DFT results

* initially clean asymmetric-dimer Si(100)-p(2×2) with HF added to a coverage of 5.1 × 10¹⁴ cm⁻², recoil ejection of F from the surface, topmost F, bonded to 1 surface Si atom, initial velocity along the outward normal, 1.18 nm² supercell, T = 0 K: r2SCAN molecular dynamics (remark: not checked against measurements) estimated kinetic energy remaining in the outward motion of F once free of the surface, given a recoil of 7.753 eV 0.15 eV, estimated kinetic energy remaining in the outward motion of F once free of the surface, given a recoil of 9.009 eV 1.79 eV